Calculated properties

compound & theory & remark & result & measured \\
\hline
hexagonal TaB2(0001) deposited on cubic SrO(100) & r²SCAN+rVV10 with HSE06 band edges & this method failed a lab check: a barrier's change between two metals on one substrate & electron barrier 0.309 eV; hole barrier 4.47 eV & - \\
Sb(0001)/CaF2(110) interface & r²SCAN+rVV10 with HSE06 band edges & - & electron barrier 5.29 eV & - \\
monolayer WSSe (S side down) on Td-WTe2 & r²SCAN+rVV10 with HSE06 band edges & this method failed a lab check: a barrier's change between two contacts, against spectra & electron barrier 0.570 eV; hole barrier 1.36 eV & - \\
TaN(10-10) (P-6m2) deposited on cubic SrSe(100) & r²SCAN+rVV10 with HSE06 band edges & this method failed a lab check: a barrier's change between two metals on one substrate & electron barrier 2.47 eV; hole barrier 0.467 eV & - \\
BaSi on Ge(110) & r²SCAN with HSE06 band edges & - & electron barrier 0.675 eV; hole barrier -0.0219 eV & - \\
Pm-3m PrCd(110) on I4/mmm K2MgH4(001) & r²SCAN+rVV10 with HSE06 band edges & this method failed a lab check: a barrier's change between two metals on one substrate; 4f levels left out & electron barrier 1.59 eV; hole barrier 3.02 eV & - \\
tetragonal MoSi2(001) deposited on cubic Bi4Si3O12(100) & r²SCAN+rVV10 with HSE06 band edges & this method failed a lab check: a barrier's change between two metals on one substrate & electron barrier 2.42 eV; hole barrier 2.41 eV & - \\
trigonal Ta2C(10-10) deposited on triclinic Ca2V2O7(001) & r²SCAN+rVV10 with HSE06 band edges & this method failed a lab check: a barrier's change between two metals on one substrate & electron barrier 0.619 eV; hole barrier 3.89 eV & - \\
Pt contact on CdSe(10-10) & r²SCAN with HSE06 band edges & this method failed a lab check: a barrier's change between two contacts on one III–V crystal; this method failed a lab check: a barrier's change between two nitrides or other such compounds on Si or Ge & electron barrier 0.150 eV; hole barrier 1.26 eV & Pt on CdSe: Schottky barrier for electrons = 0.37 eV (300 K, vacuum cleaved, photoresponse) \\
β-W(100) deposited on tetragonal Ag2BaGeS4(001) & r²SCAN+rVV10 with HSE06 band edges & this method failed a lab check: a barrier's change between two metals on one substrate & electron barrier 0.577 eV; hole barrier 1.05 eV & - \\
tetragonal Sn(110) deposited on half-Heusler TaRuSb(110) & r²SCAN+rVV10 with HSE06 band edges & this method failed a lab check: a barrier's change between two metals on one substrate & electron barrier 0.580 eV; hole barrier 0.667 eV & - \\
Ag(111)/Al2SiO5(101) interface & r²SCAN+rVV10 with HSE06 band edges & - & electron barrier 2.64 eV & - \\
δ-NbN(100) deposited on cubic AgSbF6(100), lattice match 2 & r²SCAN+rVV10 with HSE06 band edges & this method failed a lab check: a barrier's change between two metals on one substrate & electron barrier 0.116 eV; hole barrier 3.22 eV & - \\
monolayer PdSe2 on Os(0001) & r²SCAN+rVV10 with HSE06 band edges & the sheet didn't stay whole; this method failed a lab check: a barrier's change between two contacts, against spectra & electron barrier 1.06 eV; hole barrier 1.18 eV & - \\
α2-Ti3Al(0001) deposited on trigonal Ho2O2Se(0001) & r²SCAN+rVV10 with HSE06 band edges & this method failed a lab check: a barrier's change between two metals on one substrate; 4f levels left out & electron barrier 0.629 eV; hole barrier 2.33 eV & - \\
bcc Nb(100) deposited on tetragonal BaTe2(112) & r²SCAN+rVV10 with HSE06 band edges & this method failed a lab check: a barrier's change between two metals on one substrate & electron barrier 1.03 eV; hole barrier 0.0510 eV & - \\
Er3Si5 on BAs(001) & r²SCAN with HSE06 band edges & this method failed a lab check: a barrier's change between two contacts on one III–V crystal; this method failed a lab check: a barrier's change between two nitrides or other such compounds on Si or Ge; 4f levels left out & electron barrier 1.25 eV; hole barrier 0.507 eV & - \\
a-Zr0.9Si0.1O2 in contact with 4H-SiC & r²SCAN with hybrid band edges & a learned potential made the glass; this method failed a lab check: barrier for electrons & electron barrier 0.231 eV & - \\
a-Si0.6Zn0.4O1.6 in contact with GaN & r²SCAN with hybrid band edges & a learned potential made the glass; this method failed a lab check: barrier for electrons & electron barrier 2.30 eV & - \\
Ti5Si3 contact on Si(001), with interfacial W & r²SCAN with HSE06 band edges & this method failed a lab check: a barrier's change on adding atoms & electron barrier 0.279 eV; hole barrier 0.840 eV & - \\
Fm-3m Au(100) on P21/c Ag2SiS3(001) & r²SCAN+rVV10 with HSE06 band edges & this method failed a lab check: a barrier's change between two metals on one substrate & electron barrier 1.19 eV; hole barrier 1.32 eV & - \\
rhombohedral Ni3S2(10-11) deposited on rhombohedral CaCN2(01-12) & r²SCAN+rVV10 with HSE06 band edges & this method failed a lab check: a barrier's change between two metals on one substrate & electron barrier 3.03 eV; hole barrier 1.83 eV & - \\
R-3m Y2C(10-14) on Fm-3m CdO(100) & r²SCAN+rVV10 with HSE06 band edges & this method failed a lab check: a barrier's change between two metals on one substrate & electron barrier -1.44 eV; hole barrier 2.32 eV & - \\
P63/mmc C(0001) on Fdd2 Au2O3(010), fit 2 & r²SCAN+rVV10 with HSE06 band edges & this method failed a lab check: a barrier's change between two metals on one substrate & electron barrier 1.24 eV; hole barrier 1.26 eV & - \\